Calculations on tetragonal Co₂Si₂Zr in I4/mmm, tetragonal with DFT-r2SCAN yield a D_calc of 6.64 g/cc, an energy above the convex hull of competing phases of -51 meV/atom, a cohesive energy (E_coh) of 5.63 eV/atom and a DOS(EF) of 0.41 per eV per atom.

Calculations on a dilute Cu dopant in trigonal AlCo₂Si₂ in P-3m1, trigonal with DFT-r2SCAN yield an enthalpy of solution of Cu of 0.03 eV, a solution enthalpy ΔH_sol of Cu at the solid solubility limit of 0.25 eV, a misfit volume of Cu of 3.3 Å³ and a heat of solution at saturation minus that from the element of 0.22 eV.

With DFT-r2SCAN, we obtain for a neutral Ga vacancy in Pd4Cu3Ga2 in P-3m1 a change in total supercell magnetisation on introducing a vacancy of 0.00 μ_B.

Calculations on tetragonal AlNaTe₂ in I4/mcm, tetragonal with DD-r2SCANH with spin-orbit coupling yield a DD-r²SCANH Eg(min. direct) − Eg(fundamental) of 0.10 eV.